DFT results

Compound & Symmetry & Functional & Electron effective mass [m_e] \\
\hline
K2Ca2SbBi & P4mm, No. 99 & HISS+SOC & 0.21 \\